At the r2SCAN level, NiCuP6 (Pn-3) shows a net spin moment of 0.00 μ_B/atom. According to r2SCAN, TlZnB₅O₁₀ (Ibam, orthorhombic) has a net spin moment of 0.00 μ_B/atom.